the MnP-type NiSi(010) / N (3.5 atoms/nm²) / MnP-type NiSi(010) stack (stack given from the bottom upwards, close-packed rows aligned) was studied in r²SCAN (remark: an idealized interface), where its net Bader charge per area of the N equals -7.8 e/nm².